1. BN (F-43m), Si on B's site next to a vacancy of B, charge +1, spin 3/2, about Cs symmetry, nucleus: B with 4 N at 1.53 to 1.58 Å, 3.09 Å from the atom with the most spin, mean of 2 alike: HSE06 boron-11 quadrupole coupling constant (QCC) 0.29 MHz, asymmetry parameter η 0.45, Voronoi spin population of the atom -0.007 electrons, local s-channel spin population (PAW-sphere projection) -0.004 electrons, Np↑ − Np↓ in the atom's PAW sphere -0.012 electrons